r²SCAN+rVV10 gives Ce2InO2 in I4/mmm a density of 6.61 g/cm³, an energy above competing phases of 14 meV/atom, a cohesive energy of 6.03 eV/atom and a states at Fermi level of 1.06 per eV per atom.